Calculated properties

formula, symmetry, functional, remark, result
YBr2Cl, C2/m, HSE06, -, theoretical VBM–CBM gap 5.00 eV
BaCd2P2, P-3m1, r²SCAN+rVV10, -, enthalpy of formation -0.76 eV/atom
SrCaH4, Pnma, r2SCAN, the crystal is unstable, H2 release energy 1.92 eV per molecule
Heusler ScCu2In, Fm-3m, r²SCAN+rVV10, -, magnetic moment per atom 0.00 Bohr magnetons per atom
TlYS2, R-3m, r²SCAN+rVV10, -, magnetic moment per atom 0.00 Bohr magnetons per atom
AgZnGaTe3, Cm, r2SCAN, -, V/N 30.0 Å^3/atom
TmNiSn, Pnma, r²SCAN+rVV10, -, enthalpy of formation -0.74 eV/atom
Sc3VO6, R-3, r²SCAN+U, -, enthalpy of formation -3.59 eV/atom